Simulation summary

At the r2SCAN+rVV10 level, RbNaSe (P4/nmm) shows a magnetic moment of 0.00 μB/atom.

At the r²SCAN level, Sr2WO5 (Pna21, orthorhombic) shows a magnetic moment of 0.00 μB/atom.

According to r2SCAN+rVV10, TmAgGe2S4 (Cm) (remark: 4f moments left out) has a magnetic moment of 0.00 μB/atom.

At the r2SCAN+rVV10 level, Na3BF6 (Fm-3m) shows a magnetic moment of 0.00 μB/atom.

According to PBEsol, AlTi4N3 (P63/mmc, hexagonal) has a magnetic moment of 0.00 μB/atom.

According to optB86b-vdW, Hg3TaS2 (R3m) has a magnetic moment of 0.00 μB/atom.

According to r²SCAN, ScRhH4 (Cmcm, orthorhombic) has a magnetic moment of 0.00 μB/atom.

According to r²SCAN, Pt2CdZn (I4/mmm, tetragonal) has a magnetic moment of 0.00 μB/atom.